DFT results

Crystal	Space group	Case	Method	Remark	Result
hydrogen-terminated Si(001)-2×1 surface	-	reaction Cl(g) + H* → HCl(g) (abstraction by a radical) at a surface Si atom, 2.36 nm² cell	rev-vdW-DF2//r2SCAN+rVV10	not checked against measurements; the path is probably at a poor site	energy of reaction between isolated reactants and isolated products -1.13 eV; product-complex energy relative to the separated reactants (products adsorbed, not yet desorbed) -1.36 eV; desorption energy of the gaseous product 0.24 eV
β-Ga2O3	C2/m, No. 12	Ni_Ga defect, on the Ga site with 6 O neighbours at a mean 2.00 Å, net spin 1 μB at charge 0 and 2 μB at charge -1	DD-r2SCAN	such barriers missed their lab check, and real ones can be far lower	classical activation energy for electron capture at charge 0, from the CC diagram 0.96 eV; Eb (Marcus), electron capture, q = 0 1.17 eV